Relaxed structures from a DFT study of interstitial Cu at the Al core of the 30° Shockley partial in AlSb (F-43m)

They can include metastable forms and reference structures, such as a clean host or a free molecule. Learned potentials proposed many of the starting structures, and made any amorphous part.

The defect in the dipole's cell (Al288CuSb288, charge -1), relaxed in r2SCAN:
577
Lattice="23.3494 -21.4254 1.0394 22.1577 21.4254 -0.9375 0 0 17.4789" pbc="T T T"
Sb 13.612 10.242 -0.402
Al 16.154 11.122 -0.263
Al 31.299 11.159 -0.324
Sb 18.728 6.68 -0.217
Sb 26.311 6.676 -0.179
Al 21.255 7.563 -0.179
Al 28.825 7.566 -0.236
Sb 21.233 10.239 -0.189
Sb 28.795 10.236 -0.236
Al 23.758 11.13 -0.182
Sb 16.186 13.808 -0.232
Al 18.727 14.695 -0.151
Al 26.288 14.704 -0.17
Al 26.379 4.006 -0.124
Sb 23.766 13.805 -0.139
Sb 18.788 17.372 -0.056
Sb 26.323 17.378 -0.083
Al 16.517 0.435 0.029
Al 21.329 18.282 -0.027
Sb 14.046 -0.471 0.059
Al 29.253 -3.114 0.237
Al 14.109 -3.146 0.274
Sb 31.914 -7.552 0.421
Sb 34.434 -3.911 0.365
Al 11.686 -6.812 0.503
Sb 11.672 -4.185 0.507
Al 34.464 -6.667 0.553
Sb 9.143 -7.615 0.655
Al 6.679 -3.123 0.799
Al 37.085 -3.086 0.923
Sb 6.763 -0.44 1.011
Al 4.297 0.465 1.061
Sb 44.863 -0.461 1.184
Al 42.378 0.459 1.244
Sb 4.613 3.134 1.331
Sb 37.305 -0.386 1.395
Al 7.19 3.988 1.417
Cu 35.001 -1.549 1.476
Sb 7.241 6.678 1.504
Al 37.58 4.076 1.616
Sb 37.622 6.735 1.659
Al 9.793 7.534 1.692
Sb 12.429 3.054 1.816
Sb 35.068 3.254 1.792
Al 32.586 7.629 1.805
Sb 32.571 10.285 1.835
Al 12.344 11.151 1.761
Al 14.952 3.985 1.941
Sb 14.908 6.671 1.862
Sb 30.095 6.684 1.94
Sb 17.43 10.241 1.934
Al 30.149 4.01 2.001
Sb 22.527 6.674 2.014
Al 17.441 7.56 1.954
Al 25.045 7.563 2.006
Sb 25.016 10.235 1.999
Al 19.964 11.127 1.993
Al 27.534 11.126 1.957
Sb 19.982 13.805 2.036
Sb 27.529 13.793 1.998
Sb 32.683 -0.457 2.104
Sb 20.076 3.114 2.058
Sb 27.648 3.114 2.066
Al 22.593 4.001 2.074
Al 22.513 14.701 2.055
Sb 22.563 17.376 2.149
Al 25.092 18.287 2.125
Sb 10.369 -0.655 2.174
Sb 25.306 -0.457 2.216
Al 12.754 0.405 2.222
Al 20.242 0.443 2.219
Al 27.81 0.445 2.177
Sb 17.746 -0.452 2.251
Sb 20.395 -18.29 2.401
Al 22.922 -17.389 2.367
Sb 22.992 -14.713 2.445
Al 22.99 -6.688 2.446
Sb 22.927 -4.015 2.369
Al 17.868 -3.124 2.386
Al 25.445 -3.128 2.376
Al 17.976 -13.804 2.506
Al 25.523 -13.825 2.458
Sb 17.978 -11.135 2.531
Sb 25.547 -11.146 2.484
Al 28.08 -10.267 2.535
Al 20.495 -10.247 2.483
Sb 20.472 -7.575 2.461
Sb 28.069 -7.587 2.5
Al 15.422 -6.698 2.534
Sb 15.37 -4.028 2.465
Sb 30.537 -4.023 2.47
Al 33.059 -3.128 2.548
Al 30.6 -6.703 2.585
Sb 33.165 -11.187 2.687
Al 12.942 -10.287 2.666
Sb 12.93 -7.635 2.692
Al 10.403 -3.231 2.671
Al 35.05 0.751 2.68
Sb 35.729 -7.568 2.766
Al 7.884 -6.736 2.859
Sb 7.893 -4.082 2.94
Al 38.28 -6.717 2.989
Sb 38.334 -4.036 3.094
Al 40.897 -3.145 3.181
Sb 3.063 -0.456 3.238
Al 8.185 0.419 3.178
Al 0.579 0.458 3.303
Sb 41.136 -0.472 3.413
Al 38.664 0.436 3.61
Sb 8.491 3.078 3.6
Sb 38.801 3.125 3.766
Al 11.072 3.901 3.934
Sb 11.072 6.612 3.908
Al 36.371 7.62 3.862
Al 33.873 4.187 3.998
Sb 33.832 6.822 3.994
Al 13.606 7.541 4.023
Sb 13.614 10.242 3.973
Al 31.312 11.15 4.042
Al 28.83 7.576 4.129
Sb 28.8 10.244 4.131
Al 16.153 11.127 4.11
Sb 16.181 13.813 4.15
Sb 16.26 3.106 4.164
Sb 31.432 3.112 4.17
Al 18.785 3.998 4.224
Al 26.378 4.005 4.245
Sb 18.725 6.675 4.154
Sb 26.318 6.677 4.188
Al 21.252 7.561 4.192
Sb 21.232 10.238 4.18
Al 23.758 11.13 4.188
Sb 23.769 13.805 4.229
Al 18.722 14.697 4.225
Al 26.292 14.704 4.199
Sb 23.871 3.11 4.268
Sb 18.778 17.375 4.329
Sb 26.336 17.379 4.284
Al 21.319 18.282 4.35
Sb 21.531 -0.452 4.405
Sb 29.039 -0.458 4.398
Al 16.449 0.435 4.413
Al 24.031 0.44 4.388
Al 31.537 0.427 4.389
Sb 24.163 -18.29 4.545
Al 21.651 -3.123 4.542
Sb 13.954 -0.473 4.469
Al 19.155 -17.39 4.606
Al 26.708 -17.392 4.561
Sb 26.782 -14.713 4.645
Al 21.738 -13.82 4.639
Sb 24.26 -7.58 4.64
Al 19.206 -6.687 4.646
Sb 19.144 -4.016 4.572
Sb 26.729 -4.023 4.583
Al 14.099 -3.142 4.648
Al 29.25 -3.122 4.632
Sb 19.217 -14.713 4.677
Al 29.328 -13.838 4.717
Sb 21.753 -11.143 4.666
Sb 29.359 -11.15 4.732
Al 24.278 -10.256 4.665
Al 16.721 -10.246 4.726
Sb 16.695 -7.58 4.709
Al 26.787 -6.698 4.671
Sb 14.215 -11.154 4.827
Al 31.9 -10.267 4.85
Sb 31.912 -7.567 4.793
Sb 34.479 -3.92 4.785
Al 11.656 -6.724 4.875
Al 34.444 -6.631 4.905
Sb 11.617 -4.062 4.881
Sb 9.143 -7.615 5.023
Al 6.703 -3.142 5.165
Al 37.064 -3.111 5.272
Sb 6.864 -0.462 5.334
Al 35.104 0.724 5.29
Al 4.377 0.455 5.409
Sb 44.82 -0.461 5.574
Al 42.328 0.451 5.651
Sb 4.627 3.129 5.695
Sb 37.404 -0.485 5.758
Al 7.199 3.99 5.774
Sb 7.245 6.678 5.867
Al 37.605 4.097 5.971
Sb 37.631 6.752 6.028
Sb 35.113 3.25 6.135
Al 9.797 7.533 6.062
Al 12.341 11.161 6.131
Sb 12.408 3.05 6.187
Sb 14.902 6.662 6.235
Al 32.581 7.637 6.208
Sb 32.569 10.291 6.219
Al 14.942 3.973 6.316
Al 30.143 4.015 6.339
Sb 30.09 6.688 6.306
Al 17.437 7.554 6.325
Sb 17.43 10.235 6.303
Al 27.534 11.123 6.327
Sb 20.08 3.115 6.426
Sb 27.643 3.112 6.433
Al 22.596 4.001 6.444
Sb 22.528 6.674 6.382
Al 25.047 7.563 6.373
Sb 25.016 10.234 6.368
Al 19.963 11.123 6.363
Sb 19.986 13.801 6.404
Sb 27.527 13.791 6.371
Al 22.515 14.699 6.423
Sb 32.966 -0.404 6.506
Sb 22.57 17.374 6.514
Al 25.098 18.288 6.489
Sb 17.765 -0.454 6.59
Sb 25.278 -0.461 6.596
Al 12.643 0.401 6.633
Al 20.256 0.445 6.571
Al 27.773 0.441 6.57
Al 22.914 -17.39 6.741
Sb 22.923 -4.016 6.741
Al 17.871 -3.126 6.748
Al 25.44 -3.13 6.748
Sb 20.385 -18.295 6.778
Sb 22.989 -14.713 6.817
Al 25.521 -13.82 6.83
Sb 20.47 -7.573 6.834
Al 22.988 -6.689 6.818
Sb 15.374 -4.032 6.827
Sb 30.584 -3.994 6.842
Al 17.983 -13.795 6.876
Sb 17.981 -11.128 6.903
Sb 25.548 -11.141 6.854
Al 28.083 -10.259 6.906
Al 20.497 -10.244 6.855
Sb 28.08 -7.577 6.87
Al 15.426 -6.7 6.898
Al 33.114 -3.06 6.897
Al 12.942 -10.287 7.02
Sb 12.931 -7.635 7.023
Al 30.613 -6.68 6.951
Sb 33.166 -11.19 7.058
Sb 35.712 -7.563 7.122
Al 10.394 -3.236 7.131
Al 7.882 -6.741 7.231
Sb 7.883 -4.087 7.327
Al 38.26 -6.706 7.367
Sb 38.306 -4.023 7.476
Al 40.868 -3.135 7.56
Sb 10.42 -0.646 7.571
Sb 3.095 -0.454 7.573
Al 8.05 0.444 7.582
Al 0.611 0.457 7.646
Sb 41.05 -0.458 7.826
Al 38.556 0.483 7.988
Sb 8.467 3.09 7.974
Sb 38.786 3.154 8.144
Al 36.366 7.618 8.233
Al 11.063 3.893 8.312
Sb 11.067 6.606 8.281
Sb 13.611 10.241 8.34
Al 33.859 4.07 8.351
Sb 33.853 6.736 8.356
Al 13.601 7.541 8.393
Al 31.3 11.159 8.414
Sb 16.268 3.104 8.533
Sb 31.386 3.142 8.532
Sb 18.728 6.68 8.524
Al 28.825 7.566 8.5
Sb 28.796 10.236 8.501
Al 16.152 11.123 8.477
Sb 16.183 13.806 8.51
Al 31.587 0.482 8.629
Sb 23.872 3.109 8.64
Al 18.788 4.003 8.592
Al 26.381 4.004 8.615
Sb 26.312 6.675 8.558
Al 21.255 7.563 8.561
Sb 21.233 10.239 8.551
Al 23.758 11.13 8.558
Sb 23.766 13.805 8.601
Al 18.723 14.694 8.589
Al 26.288 14.704 8.57
Sb 29.088 -0.451 8.739
Sb 18.787 17.371 8.684
Sb 26.323 17.377 8.657
Al 21.328 18.281 8.713
Sb 14.045 -0.471 8.798
Sb 21.507 -0.453 8.781
Al 16.517 0.435 8.768
Al 24.009 0.438 8.766
Sb 24.171 -18.29 8.909
Al 26.714 -17.393 8.924
Sb 19.135 -4.015 8.944
Sb 26.736 -4.017 8.949
Al 21.643 -3.124 8.912
Al 19.148 -17.387 8.982
Sb 19.215 -14.711 9.049
Sb 26.785 -14.714 9.01
Al 21.736 -13.819 9.01
Sb 21.755 -11.142 9.036
Al 24.28 -10.254 9.036
Sb 24.264 -7.578 9.009
Al 19.198 -6.686 9.017
Al 26.79 -6.693 9.038
Al 14.109 -3.146 9.013
Al 29.26 -3.118 8.988
Al 29.331 -13.843 9.085
Sb 29.359 -11.154 9.101
Al 16.713 -10.249 9.097
Sb 16.687 -7.581 9.082
Sb 14.2 -11.147 9.198
Al 31.898 -10.264 9.216
Sb 31.909 -7.565 9.161
Al 11.686 -6.812 9.242
Sb 11.672 -4.185 9.246
Sb 34.465 -3.916 9.155
Al 34.44 -6.623 9.269
Sb 9.143 -7.616 9.393
Al 6.679 -3.123 9.539
Al 37.024 -3.068 9.654
Sb 6.764 -0.44 9.751
Al 4.298 0.465 9.8
Sb 44.869 -0.464 9.922
Al 42.384 0.451 9.982
Sb 37.188 -0.408 10.114
Sb 4.613 3.134 10.071
Al 7.19 3.988 10.156
Sb 7.241 6.677 10.243
Al 37.578 4.087 10.362
Sb 37.623 6.745 10.4
Al 9.793 7.535 10.432
Sb 35.07 3.266 10.545
Al 32.584 7.633 10.545
Al 12.341 11.163 10.499
Sb 12.429 3.054 10.556
Sb 14.907 6.672 10.603
Sb 32.57 10.288 10.574
Al 14.952 3.986 10.682
Al 30.149 4.016 10.739
Sb 30.093 6.688 10.678
Al 17.441 7.561 10.695
Al 25.046 7.563 10.744
Sb 17.429 10.242 10.675
Sb 25.017 10.234 10.738
Al 19.963 11.127 10.733
Al 27.535 11.125 10.695
Sb 27.53 13.793 10.737
Sb 20.076 3.114 10.797
Sb 27.648 3.113 10.804
Al 22.593 4.001 10.812
Sb 22.527 6.674 10.753
Sb 19.981 13.805 10.775
Al 22.512 14.7 10.795
Sb 10.369 -0.655 10.913
Sb 32.737 -0.451 10.856
Al 27.802 0.442 10.913
Sb 22.562 17.375 10.889
Al 25.091 18.286 10.865
Sb 17.747 -0.452 10.989
Sb 25.299 -0.457 10.952
Al 12.754 0.406 10.962
Al 20.243 0.443 10.957
Sb 20.397 -18.295 11.141
Al 22.921 -17.39 11.106
Sb 22.925 -4.015 11.107
Al 17.869 -3.124 11.125
Al 25.441 -3.128 11.111
Sb 22.992 -14.714 11.185
Al 17.976 -13.799 11.247
Al 25.523 -13.825 11.198
Sb 25.546 -11.146 11.223
Al 20.496 -10.246 11.223
Sb 20.472 -7.574 11.201
Sb 28.069 -7.585 11.239
Al 22.989 -6.688 11.185
Sb 15.371 -4.027 11.204
Sb 30.556 -4.014 11.212
Sb 17.979 -11.131 11.271
Al 28.08 -10.265 11.273
Al 15.422 -6.697 11.274
Al 30.599 -6.693 11.317
Al 33.077 -3.077 11.258
Al 35.048 0.728 11.343
Sb 33.165 -11.187 11.425
Al 12.942 -10.284 11.406
Sb 12.93 -7.633 11.432
Al 10.404 -3.231 11.41
Sb 35.715 -7.561 11.484
Al 7.884 -6.737 11.598
Al 38.264 -6.708 11.722
Sb 7.894 -4.082 11.679
Sb 38.324 -4.027 11.811
Al 40.888 -3.145 11.916
Al 8.186 0.419 11.918
Sb 3.065 -0.456 11.978
Al 0.582 0.457 12.041
Sb 41.141 -0.476 12.148
Al 38.652 0.404 12.244
Sb 8.491 3.078 12.34
Sb 38.801 3.101 12.493
Sb 11.072 6.613 12.647
Al 36.368 7.623 12.602
Al 11.073 3.902 12.674
Al 33.864 4.193 12.737
Sb 33.829 6.828 12.735
Sb 13.611 10.248 12.71
Al 13.605 7.546 12.764
Al 16.151 11.132 12.849
Al 31.312 11.151 12.783
Sb 16.261 3.106 12.903
Sb 31.422 3.119 12.908
Sb 18.726 6.675 12.894
Sb 26.318 6.677 12.927
Al 21.253 7.561 12.931
Al 28.829 7.579 12.867
Sb 21.233 10.237 12.919
Sb 28.8 10.246 12.87
Al 23.758 11.13 12.927
Sb 16.176 13.82 12.882
Al 26.293 14.704 12.939
Sb 23.871 3.111 13.008
Al 18.786 3.998 12.963
Al 26.377 4.005 12.981
Sb 23.769 13.805 12.968
Al 18.719 14.697 12.963
Sb 26.336 17.379 13.024
Sb 21.529 -0.452 13.144
Sb 29.014 -0.457 13.14
Al 24.029 0.44 13.126
Al 31.505 0.427 13.051
Sb 18.774 17.374 13.064
Al 21.316 18.282 13.089
Sb 13.955 -0.473 13.209
Al 16.451 0.435 13.153
Sb 24.164 -18.29 13.284
Al 19.146 -17.395 13.341
Al 26.708 -17.392 13.3
Sb 19.144 -4.016 13.312
Sb 26.72 -4.025 13.319
Al 21.651 -3.123 13.281
Sb 19.216 -14.718 13.414
Sb 26.783 -14.713 13.384
Al 21.736 -13.822 13.377
Sb 21.752 -11.145 13.405
Al 24.277 -10.257 13.405
Sb 16.695 -7.579 13.449
Sb 24.259 -7.581 13.38
Al 19.206 -6.686 13.386
Al 26.786 -6.699 13.408
Al 14.099 -3.142 13.388
Al 29.237 -3.119 13.351
Al 29.328 -13.837 13.456
Sb 29.359 -11.149 13.471
Al 16.72 -10.245 13.466
Sb 31.911 -7.565 13.525
Sb 34.473 -3.912 13.505
Sb 14.214 -11.151 13.568
Al 31.9 -10.264 13.585
Al 11.656 -6.723 13.616
Al 34.44 -6.619 13.626
Sb 11.617 -4.061 13.621
Sb 9.143 -7.614 13.763
Al 6.704 -3.142 13.904
Al 37.052 -3.105 13.988
Al 35.104 0.737 13.955
Sb 6.864 -0.462 14.074
Al 4.377 0.455 14.149
Sb 44.823 -0.461 14.313
Sb 37.4 -0.479 14.438
Al 42.331 0.451 14.379
Sb 4.628 3.129 14.435
Al 7.199 3.991 14.514
Sb 7.246 6.68 14.606
Al 37.604 4.09 14.691
Sb 37.632 6.746 14.762
Al 9.798 7.535 14.801
Sb 12.408 3.05 14.926
Sb 35.112 3.245 14.864
Al 32.58 7.64 14.949
Al 12.341 11.166 14.871
Sb 14.903 6.662 14.973
Sb 30.087 6.694 15.047
Sb 17.43 10.237 15.041
Sb 32.569 10.293 14.961
Al 14.942 3.974 15.055
Al 30.137 4.023 15.069
Sb 22.529 6.674 15.122
Al 17.437 7.555 15.063
Al 25.048 7.562 15.112
Sb 25.016 10.234 15.107
Al 19.964 11.124 15.102
Al 27.535 11.123 15.068
Sb 19.985 13.801 15.141
Sb 27.527 13.79 15.111
Sb 32.953 -0.38 15.192
Sb 20.08 3.114 15.166
Sb 27.639 3.115 15.173
Al 22.597 4.001 15.183
Al 22.515 14.699 15.162
Al 25.098 18.288 15.229
Sb 17.765 -0.455 15.33
Sb 25.27 -0.461 15.339
Al 20.257 0.444 15.312
Al 27.761 0.444 15.307
Sb 22.569 17.375 15.252
Al 12.643 0.401 15.373
Sb 20.385 -18.295 15.512
Al 22.913 -17.39 15.479
Sb 22.921 -4.017 15.481
Al 17.872 -3.126 15.488
Al 25.436 -3.13 15.485
Sb 22.99 -14.713 15.556
Al 17.982 -13.797 15.611
Al 25.521 -13.82 15.569
Sb 17.981 -11.13 15.642
Sb 25.549 -11.141 15.593
Al 28.084 -10.259 15.644
Al 20.497 -10.245 15.594
Sb 20.47 -7.574 15.574
Sb 28.081 -7.576 15.609
Al 15.426 -6.7 15.638
Al 22.987 -6.689 15.557
Sb 15.375 -4.032 15.567
Sb 30.563 -3.993 15.567
Al 33.072 -3.026 15.573
Al 30.614 -6.678 15.68
Sb 33.167 -11.186 15.795
Al 12.942 -10.286 15.761
Sb 12.931 -7.635 15.764
Sb 35.713 -7.548 15.852
Al 10.394 -3.236 15.871
Al 7.882 -6.741 15.971
Al 38.263 -6.703 16.105
Sb 7.883 -4.087 16.066
Sb 38.303 -4.014 16.195
Al 40.872 -3.135 16.297
Sb 10.421 -0.646 16.312
Sb 3.093 -0.453 16.314
Al 8.05 0.444 16.322
Al 0.609 0.458 16.386
Sb 41.058 -0.458 16.561
Al 38.567 0.483 16.633
Sb 8.467 3.091 16.714
Sb 38.783 3.149 16.872
Sb 11.068 6.607 17.02
Al 36.369 7.612 16.967
Al 11.063 3.894 17.051
Al 33.858 4.065 17.072
Sb 33.855 6.732 17.096
Al 13.601 7.541 17.131
Al 31.579 0.494 17.303
Sb 16.269 3.104 17.271
Sb 31.382 3.15 17.266
Al 18.788 4.003 17.331
Sb 23.871 3.109 17.381
Sb 21.507 -0.453 17.524
Sb 29.087 -0.447 17.476
Al 24.008 0.438 17.51
Sb 24.171 -18.289 17.648
Al 19.149 -17.39 17.715
Al 26.715 -17.391 17.663
Sb 26.787 -14.711 17.75
Al 21.735 -13.82 17.748
Sb 24.264 -7.578 17.748
Sb 19.136 -4.016 17.684
Sb 26.732 -4.017 17.689
Al 21.644 -3.124 17.653
Sb 19.213 -14.713 17.785
Al 29.334 -13.84 17.824
Sb 21.755 -11.144 17.775
Sb 29.363 -11.148 17.84
Al 16.712 -10.251 17.836
Al 24.28 -10.255 17.775
Sb 16.686 -7.583 17.821
Al 19.198 -6.687 17.757
Al 26.791 -6.694 17.776
Sb 14.201 -11.152 17.937
Al 31.904 -10.261 17.955
